DFT results

## SiC (R3m), sheet, 2-layer
HSE results
theoretical minimum vertical band gap: 2.994 eV
directional harmonic mean hole mass ⟨1/mh*⟩⁻¹: 1.222 mₑ
measured: bulk SiC (3C, F-43m): smallest direct gap 6.0 eV (298 K)

## Fr4RbBr5 (Immm), (010) surface, 14.5 Å film
HSE results
theoretical minimum vertical band gap: 4.949 eV

## TeSe (P212121), (001) slab, film 11.2 angstroms in thickness
HSE results
theoretical minimum vertical band gap: 1.124 eV
measured: bulk Se0.5Te0.5 (alloy, P3121): optical gap 0.75 eV (approximate, nominal composition, optical absorption)

## Ag2SnS2Te (Cmc21), (100) slab, film 12.3 angstroms in thickness
HSE results
theoretical minimum vertical band gap: 1.990 eV